Within HSE06, on the structure from r2SCAN, triclinic Ca4HfN4 (P-1) is found to have an electronic permittivity in HSE06 of 5.04.